Calculated properties

VO (#194) was studied in hybrid DFT (HSE06), where its net magnetization equals 0.00 Bohr magnetons per atom.